First-principles data

| compound | symmetry | system | method | isomeric shift of Np referred to NpAl$_{2}$ [mm/s] |
|---|---|---|---|---|
| Ba$_{2}$CuNpS$_{5}$ | No. 36 | Np-237 Mossbauer data | r2SCAN+rVV10 | -11 |